Relaxed structures from a DFT study of the aqueous cleavage of the Ta-O bond of TaO(OH)2-OTaO(OH)2 (a cluster model of Ta2O5) by HF; 1 further explicit water

They can include metastable forms and fragments. Learned potentials proposed many of the starting structures.

The reactants' complex (1 F, 7 H, 8 O and 2 Ta atoms, singlet), relaxed in B3LYP-D4 in a continuum of water:
18
pbc="F F F"
O 1.396 -2.414 0.557
Ta 0.892 -1.048 1.605
O -0.128 -1.672 3.106
O 2.419 -0.068 2.228
O -0.168 0.071 0.542
Ta -0.876 1.208 -0.936
O -1.551 2.409 -2.231
O -0.593 -0.199 -2.202
O 0.576 2.444 -0.534
F 0.707 -2.549 -1.744
O -2.536 1.195 0.08
H -0.404 -2.591 3.251
H 3.335 -0.227 1.948
H -0.131 -1.045 -2.006
H 1.228 2.174 0.132
H 1.017 -2.524 -0.767
H -1.895 3.136 -2.761
H -3.287 1.7 -0.269

The products' complex (1 F, 7 H, 8 O and 2 Ta atoms, singlet), relaxed in B3LYP-D4 in a continuum of water:
18
pbc="F F F"
O -2.091 -0.627 -0.493
Ta -1.754 -0.591 1.248
O -3.33 -0.861 2.305
O -0.988 1.096 1.676
O -0.383 -1.949 1.462
Ta 1.727 0.694 -1.086
O 3.588 1.028 -0.664
O 1.626 -1.057 -0.311
O -0.133 0.018 -2.142
F 1.953 1.334 -2.923
O 0.86 1.875 -0.096
H -4.208 -1.085 1.958
H -0.322 1.488 1.043
H 0.97 -1.415 0.328
H -0.904 -0.244 -1.553
H -0.485 0.614 -2.823
H 3.923 1.85 -0.276
H -0.051 -2.17 2.348

An intermediate (1 F, 7 H, 8 O and 2 Ta atoms, singlet), relaxed in B3LYP-D4 in a continuum of water:
18
pbc="F F F"
O -1.603 0.31 1.964
Ta -1.034 -1.297 1.469
O 0.191 -2.01 2.773
O -2.514 -2.501 1.201
O -0.132 -0.966 -0.162
Ta 0.655 0.392 -1.39
O 1.062 2.084 -2.227
O 1.586 -0.752 -2.623
O -0.631 1.765 -0.128
F -0.988 0.153 -2.444
O 2.121 0.587 -0.126
H 0.504 -1.535 3.559
H -3.452 -2.257 1.251
H 2.512 -1.017 -2.512
H -1.028 1.391 0.704
H -0.291 2.649 0.083
H 0.789 2.992 -2.035
H 2.253 0.012 0.642
